Compound & Symmetry & Case & Theory & Result \\
\hline
PbBa$_2$F$_6$ & Immm & - & optB88-vdW & calculated minimum direct band gap 5.285 eV \\
BiAu$_2$Sr$_2$Sb & P-4m2 & - & r2SCAN & atomic volume 29.5 Å3/atom \\
Mg$_2$CaSb$_2$ & P-3m1 & at 8 GPa & GW (G0W0@PBE) & calculated E$_g$ 1.13 eV \\
H2Pb2SOI2 & Cm & - & rVV10 & formation enthalpy -0.84 eV per atom \\